Simulation summary

Calculations on the (001) surface of Sr3Ir8Ge7Si (P4mm) with the study of adsorption in BEEF-vdW (on RPBE's structures) yield a spread of the adsorption energy of H over BEEF-vdW's ensemble of 0.15 eV, a spread of the adsorption energy of CO over BEEF-vdW's ensemble of 0.09 eV and a spread of the adsorption energy of H less that of CO over BEEF-vdW's ensemble of 0.09 eV.

With DFT-r2SCAN, we obtain for CuP3 (I-42d) a shear modulus of 64.5 GPa and a Young's modulus of 160 GPa.